Calculated properties

Task: estimate the vdW-DF2 result for MgZn₄Se₅ (I4̄m2, No. 119).
Answer: atomic volume 26.1 Å^3/atom

Task: estimate the HSE result for CaCo₂SiPb (I4mm, No. 107).
Answer: atomic volume 17.7 Å^3/atom

Q: What does LDA give for Ga₂Al₂N₃P (P3m1, No. 156)?
A: The atomic volume is 12.5 Å^3/atom.

Task: estimate the HISS result for CaLaRhPd (C2, No. 5).
Answer: atomic volume 23.7 Å^3/atom

Q: What does MS-B86bl give for IrAl₂ (P6̄2m, No. 189)?
A: The atomic volume is 14.5 Å^3/atom.

Q: What does r2SCAN+rVV10 give for ScReNi₄ (F4̄3m, No. 216)?
A: The atomic volume is 12.5 Å^3/atom.

Q: What does r2SCAN+rVV10 give for Zr₃S₄Te₂ (P3̄m1, No. 164) (at 6 GPa)?
A: The atomic volume is 22.5 Å^3/atom.

Task: estimate the vdW-DF-cx result for Ti2TaAl5 (Pmmm).
Answer: atomic volume 15.9 Å^3/atom

Task: estimate the PET-OMAD-S (machine-learned potential) result for BaMg₂As₂ (I4/mmm, No. 139).
Answer: atomic volume 25.2 Å^3/atom

Task: estimate the vdW-DF3-opt1 result for Hf₂CGe (R3m, No. 160).
Answer: atomic volume 15.6 Å^3/atom

Q: What does HSE give for Rb₂KAu₃As₂ (R3̄m, No. 166) (at 2 GPa)?
A: The atomic volume is 28.3 Å^3/atom.

Q: What does r²SCAN give for Na₄BrF₃ (Pm3̄m, No. 221)?
A: The atomic volume is 16.8 Å^3/atom.

Q: What does GGA-PBEsol give for K₂CsI₂Br (Immm, No. 71)?
A: The atomic volume is 44.2 Å^3/atom.

Task: estimate the r2SCAN+D3(BJ) result for N (P6₃/mmc, No. 194) (remark: doubtful: two programs disagree under rev-vdW-DF2).
Answer: atomic volume 20.1 Å^3/atom

Q: What does r2SCAN+SOC give for Rb3K3Hg3Te2Se (Imm2)?
A: The atomic volume is 36.2 Å^3/atom.

Task: estimate the SCAN result for CoGa₂Al₆ (P6̄2m, No. 189).
Answer: atomic volume 15.4 Å^3/atom

Task: estimate the GGA-PBEsol result for Ga₄Al₂BAs₇ (R3m, No. 160).
Answer: atomic volume 21.4 Å^3/atom

Task: estimate the r2SCAN+D3(BJ) result for NbTeS (P2/m, No. 10).
Answer: atomic volume 23.2 Å^3/atom

Task: estimate the rigid-ion Morse (force field) result for Ni2SnO4 (Fd-3m) (remark: not the ground state).
Answer: atomic volume 11.3 Å^3/atom

Task: estimate the MS1 result for BaMgBO₃F (P6̄, No. 174).
Answer: atomic volume 13.6 Å^3/atom

Q: What does LDA give for Sn2Se (Cmcm) (at 2 GPa)?
A: The atomic volume is 28.8 Å^3/atom.

Task: estimate the PET-MAD-S 1.6+D3(BJ) (machine-learned potential) result for ScAlN₂ (P4/mmm, No. 123) (+3.6% biaxial strain in the (001) plane).
Answer: atomic volume 10.4 Å^3/atom

Task: estimate the vdW-DF-cx result for Y₃Au₂In (P4/mmm, No. 123) (+2% biaxial strain in the (100) plane).
Answer: atomic volume 23.9 Å^3/atom

Q: What does GGA-PBEsol give for ZrPt₂Ni (P4/mmm, No. 123)?
A: The atomic volume is 14.9 Å^3/atom.